1. Al1 Ga1 Mg1 Pd5 in I4mm, no. 107: DFT-HSE06 (remark: doubtful: it includes the strain energy of another functional's geometry) energy of formation -0.88 eV/atom
2. C4 Hf1 Mo1 Nb2 in C2/m, no. 12, uniaxial strain ε = -0.75% along [001]: DFT-r2SCAN density of states within about 0.2 eV of the Fermi level 0.412 states/eV per atom, energy relative to the unstrained cell 0.849 meV/atom, uniaxial stress, positive in tension -3.151 GPa
3. Al2 O6 Sr3 in I4/mmm, no. 139: rigid-ion Morse (force field) shear modulus (Hill average) 35.82 GPa, Young's modulus (Hill average) 97.72 GPa, elastic constant C11 157.9 GPa, elastic constant C12 154.1 GPa, elastic constant C13 64.43 GPa, elastic constant C33 202.2 GPa
4. Al1 As1 In3 P3 in Cm, no. 8: DFT-PBEsol hole mass (harmonic mean over directions) 0.162 m_e
5. Ni7Ag2 in P-62m: EAM (force field) lowest optical phonon at the zone centre (negative if imaginary) -25.42 cm⁻¹
6. Pd1 Si3 Zr3 in C2/m, no. 12, +4.5% isotropic strain within the (001) plane: N12 density of states within about 0.4 eV of the Fermi level 0.494 states/eV per atom
7. Ru4Co2PtNi in Amm2: DFT-HSE06 (remark: doubtful: the cell isn't fully relaxed) theoretical band gap 0.00 eV
8. La2Ir4GaSi3 in P-4m2: DFT-HSE06 theoretical band gap 0.00 eV